Calculated properties

crystal; space group; system; method; remark; result
Ni₂PtF₈; C2/m, #12; -; PBEsol+DMFT; not the ground state; "highest long-lived on-site d-electron moment in the paramagnetic (PM) phase 1.927 μB; largest unscreened (instantaneous) d-shell local moment 1.947 μB"
HfFe₂B₂; I4/mmm, #139; neutral oxygen in an interstitial position, 40-atom cell; PBEsol+DMFT; -; "highest long-lived on-site d-electron moment in the paramagnetic (PM) phase 1.057 μB; largest unscreened (instantaneous) d-shell local moment 1.987 μB"
Pt₄Ni₃Sn; I4/mmm, #139; (1 0 0)-oriented surface, 3.9 Å film; PBEsol+DMFT; -; "highest long-lived on-site d-electron moment in the paramagnetic (PM) phase 0.751 μB; largest unscreened (instantaneous) d-shell local moment 1.066 μB; quasiparticle mass renormalisation 2.687"
RhPtO₂; R3̄m, #166; -; PBEsol+DMFT; -; "highest long-lived on-site d-electron moment in the paramagnetic (PM) phase 0.000 μB; largest unscreened (instantaneous) d-shell local moment 1.029 μB; quasiparticle mass renormalisation 1.002"
Ni₂AuCu; I4̄m2, #119; neutral gold monovacancy, 32-atom cell; PBEsol+DMFT; -; "highest long-lived on-site d-electron moment in the paramagnetic (PM) phase 0.415 μB; largest unscreened (instantaneous) d-shell local moment 1.018 μB"
Fe₃Sn; P6₃/mmc, #194; silicon atom occupying a tin lattice site, 1 in 6; PBEsol+DMFT; -; "highest long-lived on-site d-electron moment in the paramagnetic (PM) phase 1.636 μB; largest unscreened (instantaneous) d-shell local moment 2.240 μB"
Ti₄MnCu; P4/mmm, #123; -; PBEsol+DMFT; -; "highest long-lived on-site d-electron moment in the paramagnetic (PM) phase 0.419 μB; largest unscreened (instantaneous) d-shell local moment 1.869 μB"
Cs₂PdSb₂; Cmcm, #63; (0 1 0)-oriented surface, 15.1 Å film; PBEsol+DMFT; -; "highest long-lived on-site d-electron moment in the paramagnetic (PM) phase 0.008 μB; largest unscreened (instantaneous) d-shell local moment 0.634 μB"
wurtzite manganese selenide; -; -; PBEsol+DMFT; not the ground state; "highest long-lived on-site d-electron moment in the paramagnetic (PM) phase 4.827 μB; largest unscreened (instantaneous) d-shell local moment 4.845 μB"
TiHf2NbO8; Pmm2; Ta substituting for Hf (site 2 of 2), 1 in 4; PBEsol+DMFT; -; "highest long-lived on-site d-electron moment in the paramagnetic (PM) phase 0.104 μB; largest unscreened (instantaneous) d-shell local moment 1.447 μB"
ZrTiAs₂Te₂; Imm2, #44; -; PBEsol+DMFT; -; "highest long-lived on-site d-electron moment in the paramagnetic (PM) phase 0.072 μB; largest unscreened (instantaneous) d-shell local moment 1.607 μB; quasiparticle mass renormalisation 1.051"
IrPdZnSn; I4̄m2, #119; (1 0 0)-oriented surface, 6.2 Å film; PBEsol+DMFT; -; "highest long-lived on-site d-electron moment in the paramagnetic (PM) phase 0.022 μB; largest unscreened (instantaneous) d-shell local moment 0.662 μB; quasiparticle mass renormalisation 1.005"
CoCuSn₄; P4/mmm, #123; -; PBEsol+DMFT; -; "highest long-lived on-site d-electron moment in the paramagnetic (PM) phase 0.176 μB; largest unscreened (instantaneous) d-shell local moment 1.355 μB; quasiparticle mass renormalisation 1.216"
ZrMn₆Ge₆; P6/mmm, #191; gallium atom occupying a germanium lattice site (site 2 of 3), 5.56% Ga; PBEsol+DMFT; -; "highest long-lived on-site d-electron moment in the paramagnetic (PM) phase 1.697 μB; largest unscreened (instantaneous) d-shell local moment 2.481 μB"
Mg₂FeCo₃; R3̄m, #166; zinc atom occupying a cobalt lattice site, 1 in 12; PBEsol+DMFT; -; "highest long-lived on-site d-electron moment in the paramagnetic (PM) phase 1.947 μB; largest unscreened (instantaneous) d-shell local moment 2.373 μB"
gadolinium nickelate (GdNiO₃); R3̄c, #167; nitrogen atom occupying an oxygen lattice site, 8.33% N; PBEsol+DMFT; -; "highest long-lived on-site d-electron moment in the paramagnetic (PM) phase 0.537 μB; largest unscreened (instantaneous) d-shell local moment 1.328 μB"
RuCo₃; P6̄m2, #187; (112̄0)-oriented surface, 3.8 Å film; PBEsol+DMFT; -; "highest long-lived on-site d-electron moment in the paramagnetic (PM) phase 1.383 μB; largest unscreened (instantaneous) d-shell local moment 1.798 μB; quasiparticle mass renormalisation 3.042"
Zr₂VPt; P4/mmm, #123; -; PBEsol+DMFT; -; "highest long-lived on-site d-electron moment in the paramagnetic (PM) phase 1.058 μB; largest unscreened (instantaneous) d-shell local moment 2.152 μB"
Sc₃PdGa₅; P6̄2m, #189; lead atom occupying a gallium lattice site (12-fold site), 20% Pb; PBEsol+DMFT; -; "highest long-lived on-site d-electron moment in the paramagnetic (PM) phase 0.011 μB; largest unscreened (instantaneous) d-shell local moment 0.741 μB"
Pd2InO4; C2/c; Ga substituting for In, 1 in 4; PBEsol+DMFT; -; "highest long-lived on-site d-electron moment in the paramagnetic (PM) phase 0.069 μB; largest unscreened (instantaneous) d-shell local moment 1.039 μB"
TiCu₂Al; P6₃/mmc, #194; neutral copper monovacancy, 32-atom cell; PBEsol+DMFT; -; "highest long-lived on-site d-electron moment in the paramagnetic (PM) phase 0.190 μB; largest unscreened (instantaneous) d-shell local moment 1.677 μB"
ZrRu2Si2; I4/mmm; -; PBEsol+DMFT; -; "highest long-lived on-site d-electron moment in the paramagnetic (PM) phase 0.000 μB; largest unscreened (instantaneous) d-shell local moment 1.417 μB; quasiparticle mass renormalisation 1.069"
Fe3Ge; Pm-3m; In substituting for Ge, 1 in 8; PBEsol+DMFT; -; "highest long-lived on-site d-electron moment in the paramagnetic (PM) phase 1.564 μB; largest unscreened (instantaneous) d-shell local moment 2.207 μB"
cobalt aluminide (CoAl); P2₁3, #198; -; PBEsol+DMFT; -; "highest long-lived on-site d-electron moment in the paramagnetic (PM) phase 0.219 μB; largest unscreened (instantaneous) d-shell local moment 1.351 μB"
CrCo₄; I4/m, #87; (1 1 0)-oriented surface, 3.9 Å film; PBEsol+DMFT; -; "highest long-lived on-site d-electron moment in the paramagnetic (PM) phase 1.080 μB; largest unscreened (instantaneous) d-shell local moment 2.336 μB; quasiparticle mass renormalisation 2.501"
Sn₂TiO₄; P4₂/mbc, #135; tantalum atom occupying a tin lattice site, 1 in 8; PBEsol+DMFT; -; "highest long-lived on-site d-electron moment in the paramagnetic (PM) phase 0.000 μB; largest unscreened (instantaneous) d-shell local moment 1.100 μB"
Ta2Nb2VN5; P-6m2; -; PBEsol+DMFT; -; "highest long-lived on-site d-electron moment in the paramagnetic (PM) phase 0.068 μB; largest unscreened (instantaneous) d-shell local moment 1.688 μB"
Sc₂FeS₄; I4₁/amd, #141; neutral lithium in an interstitial position, 28-atom cell; PBEsol+DMFT; -; "highest long-lived on-site d-electron moment in the paramagnetic (PM) phase 3.372 μB; largest unscreened (instantaneous) d-shell local moment 3.446 μB"
Ni₂GaP; -; (010)-oriented film, about 8 Å thick (on the ordered crystal's own axes), with As for the outermost P; PBEsol+DMFT; -; "highest long-lived on-site d-electron moment in the paramagnetic (PM) phase 0.051 μB; largest unscreened (instantaneous) d-shell local moment 1.004 μB; quasiparticle mass renormalisation 1.175"
CrSb₃S₈; R3̄m, #166; neutral fluorine in an interstitial position, 24-atom cell; PBEsol+DMFT; -; "highest long-lived on-site d-electron moment in the paramagnetic (PM) phase 2.363 μB; largest unscreened (instantaneous) d-shell local moment 2.844 μB"
WMo₂Co₂; I4mm, #107; (1 1 0)-oriented surface, 4.4 Å film; PBEsol+DMFT; -; "highest long-lived on-site d-electron moment in the paramagnetic (PM) phase 0.234 μB; largest unscreened (instantaneous) d-shell local moment 1.809 μB; quasiparticle mass renormalisation 1.279"
MnNi3S4; P-43m; Sb substituting for Mn, 1 in 4; PBEsol+DMFT; -; "highest long-lived on-site d-electron moment in the paramagnetic (PM) phase 0.270 μB; largest unscreened (instantaneous) d-shell local moment 2.004 μB"